We ran DFT-r2SCAN on HfNiPdGa (space group F-43m) and found that its compression modulus is 170 GPa.
When TaMnIrGa (space group F-43m) is calculated with DFT-r2SCAN, the compression modulus is 255 GPa.
When PdAgZn6 (space group P-6m2) is calculated with DFT-r2SCAN, the compression modulus is 116 GPa.
We ran DFT-r2SCAN on GdCoB₄ (space group Pbam) and found that its compression modulus is 198 GPa.
We ran DFT-r2SCAN on YMgAuGa (space group F-43m) and found that its compression modulus is 80 GPa.
When AgSn(SO₄)₂ (space group R-3) is calculated with DFT-r2SCAN, the compression modulus is 45 GPa.
We ran r2SCAN+rVV10 on La2CoZnTe (space group P4/mmm) and found that its compression modulus is 64 GPa.
We ran DFT-r2SCAN on Mg₃PdAl₃Si₂ (space group P-62m) and found that its compression modulus is 89 GPa.
When CeZnGa (space group P63/mmc) is calculated with DFT-r2SCAN, the compression modulus is 62 GPa.
We ran DFT-r2SCAN on Ca₂Ni₅Ga₄ (space group Fmmm) and found that its compression modulus is 100 GPa.
We ran DFT-r2SCAN on La₂MgPt₂ (space group P4/mbm) and found that its compression modulus is 79 GPa.
We ran DFT-r2SCAN on silver hexafluorophosphate (space group R-3) and found that its compression modulus is 20 GPa.